Computed values

| Compound | Space group | System | Theory | Result |
|---|---|---|---|---|
| InGa6P7 | Imm2, no. 44 | +1.6% (001) biaxial strain | MACE-MPA-0 (machine-learned potential) | V/N 22.0 Å³/atom |
| LiCuInAlTe4 | I-4 | - | HSE06 hybrid DFT | density 4.981 g cm⁻³; mean NN distance 2.665 angstrom; unit-cell parameter a 6.220 angstrom; lattice constant c 12.46 angstrom; Cu–neighbour distance averaged over the 4 closest atoms 2.634 angstrom; Li–neighbour distance averaged over the 4 closest atoms 2.713 angstrom |